Simulation summary

SevenNet-l3i5 (machine-learned potential) predicts that Mo₃Si₄C₇ [R3m] (under 5 GPa pressure) has a volume of 11.3 Å^3/atom.